r2SCAN on HSE06 geometries gives technetium incorporated on the germanium sublattice in rutile germania (P4_2/mnm) (charge +2, spin 1/2, about D2h symmetry, nucleus: O with 1 Tc at 1.88 Å and 2 Ge at 1.96 Å, 1.88 Å from the atom with the most spin, mean of 2 alike) (remark: in a test radical the isotropic part was over 25% off the all-electron value) an isotropic hyperfine interaction with the oxygen-17 nucleus of 1.56 MHz and an A_dip(¹⁷O) (A∥ = A_iso + 2A_dip) of 1.71 MHz.
HSE06 hybrid DFT predicts that hafnium incorporated on the aluminum sublattice paired with the oxygen vacancy in corundum (aluminum oxide) (charge -1, spin 1, about C1 symmetry, nucleus: O with 4 Al at 1.86 to 1.98 Å, 3.23 Å from the atom with the most spin) (remark: the ground state is unsure) has an isotropic hyperfine interaction with the oxygen-17 nucleus of -33.3 MHz, an A_dip(¹⁷O) (A∥ = A_iso + 2A_dip) of -2.74 MHz, a ¹⁷O quadrupole coupling constant of 2.45 MHz, an asymmetry of the EFG tensor of 0.40, a Voronoi spin population of the atom of 0.063 electrons and an integrated s spin density inside the atomic PAW sphere of 0.007 electrons.
PBEsol on HSE06 geometries predicts that magnesium incorporated on the hafnium sublattice paired with nitrogen incorporated on the oxygen sublattice in HZO (Pc) (polar orthorhombic phase, Hf and Zr in alternate (001) planes, charge +2, spin 1/2, on the O site with 2 Hf and 1 Zr at a mean 2.11 Å, about C1 symmetry, nucleus: O with 2 Hf at 2.12 to 2.21 Å and 2 Zr at 2.13 to 2.29 Å, 2.56 Å from the atom with the most spin) has an isotropic hyperfine interaction with the oxygen-17 nucleus of -5.02 MHz, an A_dip(¹⁷O) (A∥ = A_iso + 2A_dip) of -3.08 MHz, a ¹⁷O quadrupole coupling constant of -1.28 MHz and a Voronoi spin population of the atom of 0.019 electrons.
DD-PBE0 on HSE06 geometries predicts that Ti on Hf's site next to interstitial O in monoclinic HfO2 (P21/c) (charge +1, spin 1/2, about C1 symmetry, nucleus: O with 3 Hf at 2.06 to 2.12 Å and 1 O at 2.22 Å, 2.22 Å from the atom with the most spin) has an isotropic hyperfine interaction with the oxygen-17 nucleus of -27.2 MHz, an A_dip(¹⁷O) (A∥ = A_iso + 2A_dip) of -27.5 MHz, a ¹⁷O quadrupole coupling constant of -1.58 MHz and a Voronoi spin population of the atom of 0.161 electrons.
PBEsol on HSE06 geometries predicts that Zn on Ga's site next to interstitial Li in β-Ga2O3 (C2/m) (charge +2, spin 1, on the Ga site with 4 O at a mean 1.84 Å, about Cs symmetry, nucleus: O with 1 Li at 1.89 Å and 2 Ga at 1.89 to 2.02 Å, with the most spin, mean of 2 alike) has an isotropic hyperfine interaction with the oxygen-17 nucleus of -21.0 MHz, an A_dip(¹⁷O) (A∥ = A_iso + 2A_dip) of -44.6 MHz, a ¹⁷O quadrupole coupling constant of -7.42 MHz and a Voronoi spin population of the atom of 0.589 electrons.
PBEsol on HSE06 geometries predicts that sulfur incorporated on the oxygen sublattice paired with hydrogen in an interstitial position in low quartz (silica) (charge 0, spin 1/2, about C1 symmetry, nucleus: O with 2 Si at 1.60 to 1.61 Å, 2.4 Å from the atom with the most spin) (remark: this charge is never the stable one) has an isotropic hyperfine interaction with the oxygen-17 nucleus of -29.3 MHz, an A_dip(¹⁷O) (A∥ = A_iso + 2A_dip) of -3.80 MHz, a ¹⁷O quadrupole coupling constant of -5.31 MHz and a Voronoi spin population of the atom of 0.025 electrons.
r2SCAN on HSE06 geometries predicts that carbon incorporated on the oxygen sublattice paired with calcium incorporated on the zirconium sublattice in monoclinic zirconium dioxide (charge -1, spin 1/2, on the O site with 3 Zr at a mean 2.09 Å, about C1 symmetry, nucleus: O with 3 Zr at 2.04 to 2.16 Å, 2.74 Å from the atom with the most spin) (remark: in a test radical the isotropic part was over 25% off the all-electron value) has an isotropic hyperfine interaction with the oxygen-17 nucleus of -10.4 MHz and an A_dip(¹⁷O) (A∥ = A_iso + 2A_dip) of -4.07 MHz.
PBEsol on HSE06 geometries predicts that iridium incorporated on the titanium sublattice in rutile titanium dioxide (charge +1, spin 1, about D2h symmetry, nucleus: O with 1 Ir at 1.91 Å and 2 Ti at 2.04 to 2.05 Å, 1.91 Å from the atom with the most spin, mean of 2 alike) has an isotropic hyperfine interaction with the oxygen-17 nucleus of -1.25 MHz, an A_dip(¹⁷O) (A∥ = A_iso + 2A_dip) of -6.63 MHz, a ¹⁷O quadrupole coupling constant of -3.80 MHz and a Voronoi spin population of the atom of 0.179 electrons.
PBEsol on HSE06 geometries predicts that fluorine incorporated on the oxygen sublattice paired with fluorine incorporated on the oxygen sublattice in B1 magnesium oxide (charge +1, spin 1/2, about D2h symmetry, nucleus: O with 6 Mg at 2.09 to 2.10 Å, 4.66 Å from the atom with the most spin, mean of 8 alike) (remark: this charge is never the stable one) has an isotropic hyperfine interaction with the oxygen-17 nucleus of -15.9 MHz, an A_dip(¹⁷O) (A∥ = A_iso + 2A_dip) of -0.09 MHz, a ¹⁷O quadrupole coupling constant of 0.04 MHz and a Voronoi spin population of the atom of 0.003 electrons.
DD-PBE0 on HSE06 geometries predicts that silicon incorporated on the yttrium sublattice paired with silicon incorporated on the yttrium sublattice in cubic yttria (charge +1, spin 1/2, on the Y site with 6 O at a mean 2.28 Å and the Y site with 6 O at a mean 2.28 Å, about C1 symmetry, nucleus: O with 1 Si at 1.66 Å and 3 Y at 2.56 to 2.81 Å, 2.56 Å from the atom with the most spin) (remark: this charge is never the stable one) has an isotropic hyperfine interaction with the oxygen-17 nucleus of -31.9 MHz, an A_dip(¹⁷O) (A∥ = A_iso + 2A_dip) of -1.48 MHz, a ¹⁷O quadrupole coupling constant of -3.96 MHz and a Voronoi spin population of the atom of 0.048 electrons.
r2SCAN on HSE06 geometries predicts that nickel incorporated on the lanthanum sublattice in hexagonal lanthana (P-3m1) (charge 0, spin 3/2, about C3v symmetry, nucleus: O with 1 Ni at 1.86 Å and 3 La at 2.53 to 2.59 Å, 1.86 Å from the atom with the most spin, mean of 3 alike) (remark: in a test radical the isotropic part was over 25% off the all-electron value) has an isotropic hyperfine interaction with the oxygen-17 nucleus of -19.4 MHz and an A_dip(¹⁷O) (A∥ = A_iso + 2A_dip) of 6.27 MHz.
DD-PBE0 on HSE06 geometries gives the silicon vacancy in zirconium silicate (I4_1/amd) (charge 0, spin 1, about C1 symmetry, nucleus: O with 1 Si at 1.63 Å and 2 Zr at 2.16 to 2.24 Å, 3.32 Å from the atom with the most spin) (remark: a lower, rearranged state exists; the state is in doubt) an isotropic hyperfine interaction with the oxygen-17 nucleus of -1.51 MHz, an A_dip(¹⁷O) (A∥ = A_iso + 2A_dip) of -1.32 MHz, a ¹⁷O quadrupole coupling constant of -2.59 MHz and a Voronoi spin population of the atom of 0.012 electrons.
r2SCAN on HSE06 geometries gives iridium incorporated on the zinc sublattice in B4 zinc oxide (charge +2, spin 1/2, about Cs symmetry, nucleus: O with 4 Zn at 1.94 to 1.98 Å, 5.05 Å from the atom with the most spin, mean of 2 alike) (remark: sensitive to the k-mesh; rough, as it's sensitive to the k-mesh; in a test radical the isotropic part was over 25% off the all-electron value) an isotropic hyperfine interaction with the oxygen-17 nucleus of -4.86 MHz and an A_dip(¹⁷O) (A∥ = A_iso + 2A_dip) of -1.15 MHz.
DD-PBE0 on HSE06 geometries gives magnesium incorporated on the indium sublattice paired with zirconium incorporated on the indium sublattice in bixbyite indium(III) oxide (Ia-3) (charge +1, spin 1/2, on the In site with 6 O at a mean 2.18 Å and the In site with 6 O at a mean 2.19 Å, about C1 symmetry, nucleus: O with 1 Mg at 2.19 Å and 2 In at 2.19 to 2.29 Å, with the most spin) an isotropic hyperfine interaction with the oxygen-17 nucleus of -41.5 MHz, an A_dip(¹⁷O) (A∥ = A_iso + 2A_dip) of -116 MHz, a ¹⁷O quadrupole coupling constant of -13.6 MHz and a Voronoi spin population of the atom of 0.775 electrons.
r2SCAN on HSE06 geometries predicts that N on O's site next to N on O's site in rutile SnO2 (P42/mnm) (charge 0, spin 1, about C2h symmetry, nucleus: O with 3 Sn at 2.06 to 2.07 Å, 2.93 Å from the atom with the most spin, mean of 4 alike) (remark: in a test radical the isotropic part was over 25% off the all-electron value) has an isotropic hyperfine interaction with the oxygen-17 nucleus of -1.46 MHz and an A_dip(¹⁷O) (A∥ = A_iso + 2A_dip) of -1.47 MHz.
DD-PBE0 on HSE06 geometries gives Ni on Si's site in Si2N2O (Cmc21) (charge 0, spin 2, about C1 symmetry, nucleus: O with 1 Si at 1.60 Å and 1 Ni at 1.77 Å, 1.77 Å from the atom with the most spin) an isotropic hyperfine interaction with the oxygen-17 nucleus of -19.7 MHz, an A_dip(¹⁷O) (A∥ = A_iso + 2A_dip) of -3.83 MHz, a ¹⁷O quadrupole coupling constant of -3.94 MHz and a Voronoi spin population of the atom of 0.204 electrons.